First-principles data

With r²SCAN, we obtain for La2GeSi2 (Cmcm) a ρ × λ (worst axis) of 51.8 ×10⁻¹⁶ Ω m² and a degree of spin polarization of the current of -8 %.
Calculations on SrScMg2In4 (R-3m) with r²SCAN yield a λ$_{dip}$ (reflectance) of 650 nm and a reflectance at the local minimum of the reflection spectrum of 57 %.